DFT results

The (10-10) surface of CaY2Ag6 [P6/mmm] (21.0 Å film) was studied in HSE06, where its calculated bandgap equals 0.00 eV.

Within PET-OMAD-S (machine-learned potential), a neutral vacant Si site (Va_Si) in LuAlSi [#63] (relative to the pure elements, supercell of 36 atoms) is found to have a formation enthalpy of 1.34 eV.

The (010) surface of Ga2AlPAs2 [Imm2] (11.9 Å film) was studied in MS2, where its ionization potential (IP) equals 5.38 eV.

SrIrPdGa2 [#129] was studied in r2SCAN, where its DOS near E_F (about ±0.2 eV) equals 0.477 states/eV per atom.

Sr3Au9Ag2 [#12] was studied in WC, where its DOS near E_F (about ±0.4 eV) equals 0.283 states/eV per atom.

A neutral vacant Cu site (Va_Cu) in chalcocyanite (CuSO4) (relative to the pure elements, supercell of 48 atoms) was studied in r²SCAN+D3(BJ)-ATM (remark: not the ground state; doubtful: it includes the strain energy of another functional's geometry), where its formation enthalpy equals 3.79 eV.

Within SCAN+rVV10, the (010) facet of Y4SnTe4 [#12] (thickness t = 4.3 Å) is found to have an electron affinity χ of 4.03 eV.

Within WC, S substituting for Se (S_Se) (next to 4 Rh) in MnRh5Se8 [#119] (1/16 substitution) is found to have a DOS near E_F (about ±0.4 eV) of 0.514 states/eV per atom, a spin polarization near E_F of 7.13 %, a total magnetization of the cell of 4.791 μB and a maximum local spin moment of 3.203 μB.

Within r2SCAN, the (100) facet of TaP [#109] (thickness t = 9.9 Å) is found to have a surface formation energy of 2.91 J/m^2.

B substituting for Si (B_Si) in Hg2SiTe4 [#82] (1/5 substitution) was studied in r2SCAN, where its calculated maximum bandgap in the neighbourhood of the Fermi energy equals 0.886 eV and its calculated energy gap between occupied and unoccupied states equals 0.000 eV.

Within r2SCAN, a neutral vacant Ba site (Va_Ba) in alpha-BaCu2S2 (supercell size: 40 atoms) is found to have a calculated maximum bandgap in the neighbourhood of the Fermi energy of 1.419 eV and a calculated energy gap between occupied and unoccupied states of 0.000 eV. Measurements on undoped BaCu2S2 (α, Pnma) find a band gap of 2.3 eV.

Within HSE06, Au3Ag2In3 [P63/mcm] is found to have a DOS near E_F (about ±0.4 eV) of 0.236 states/eV per atom.